DFT results

At the rev-vdW-DF2 level, a sheet of NiO8Cl2 in R-3 (2 layers) shows a net magnetic moment μ of 0.18 μB/atom.
At the GGA-PBE level, D03 PrMg$_{3}$ (remark: not the ground state) shows a net magnetic moment μ of 0.61 μB/atom.
At the r²SCAN level, a (001)-oriented AlCuCo$_{2}$ surface in C2/c, no. 15 (8.3 Å thick film) shows a net magnetic moment μ of 0.82 μB/atom.
At the DFT-LDA level, MnP2SnS6 in C2 shows a net magnetic moment μ of 0.50 μB/atom.